DFT results

Task: estimate the RPBE//rev-vdW-DF2 result for the reaction Rh(C2H4)2(acac)* → Rh(C2H4)(acac)* + C2H4* on Rh(111) precovered with 10.2 O per nm² (1.57 nm² cell, acac: acetylacetonate) (remark: includes a transfer of charge that depends on the cell, and is probably overstated; the reactant is unbound in this method, so this means little).
Answer: intrinsic activation energy of the surface step, from the adsorbed reactant 0.71 eV

Q: What does rev-vdW-DF2 give for the reaction HCOOH* → HCO* + OH* on Ru(10-15) precovered with 1.2 dmbd per nm² (1.69 nm² cell, dmbd: 2,3-dimethylbutadiene) (remark: this method missed its lab check on clean surfaces' barriers; an adsorbed state may be short-lived)?
A: The intrinsic activation energy of the surface step, from the adsorbed reactant is 0.42 eV.

Q: What does optB88-vdW//rev-vdW-DF2 give for CCCH<sub>2</sub>CC(O)O* dissociation into CCH<sub>2</sub>CC(O)O* and C* on Ir(100) (remark: the same calculation in rev-vdW-DF2 missed its lab check)?
A: The intrinsic activation energy of the surface step, from the adsorbed reactant is 0.88 eV.

Q: What does r2SCAN+rVV10//rev-vdW-DF2 give for the reaction MoH2Cp2* → MoHCp2* + H* on Mo(110) precovered with 11.4 H per nm² (lateral cell area: 1.75 nm²) (remark: the same calculation in rev-vdW-DF2 missed its lab check on clean surfaces' barriers; an adsorbate's ring lies on the surface, and has nearly left its metal; an adsorbed state may be short-lived)?
A: The intrinsic activation energy of the surface step, from the adsorbed reactant is 0.16 eV.

Q: What does RPBE//rev-vdW-DF2 give for the reaction Al(N(CH3)2)Cl2* → AlCl2* + N(CH3)2* on Al/Cu-terminated θ-CuAl2(101)?
A: The intrinsic activation energy of the surface step, from the adsorbed reactant is 0.54 eV and the transition-state level on the energy profile, with the gas-phase reactant as zero is -0.40 eV.